Calculations on calcium magnesium vanadium oxide (CaMg6VO8) (#123) (evaluated at temperature T = 600 K) with r²SCAN+U yield an a-axis phonon thermal conductivity κ_ph of 9.0 W m-1 K-1, a κ_L,b of 9.0 W m-1 K-1 and a lattice thermal conductivity along the c axis of 8.4 W m-1 K-1.
Calculations on n-type carriers in Ag2SiTe3 (#9) with r²SCAN with spin–orbit coupling (remark: The undoped crystal's own electrons and holes change the coefficient by 10 μV/K or more up to 10¹⁹ per cm³ at 900 K, and the second set's often at heavier doping and lower temperature too. Those values hang on the gap, and on giving electrons and holes the same relaxation time. r2SCAN usually makes a gap too narrow. HSE06 gives these bands a gap of 0.94 eV) yield a highest power factor normalised by the relaxation time at 300 K with a Seebeck coefficient of magnitude no less than 100 microvolts per K of 1.3 ×10¹⁰ W/(m K² s).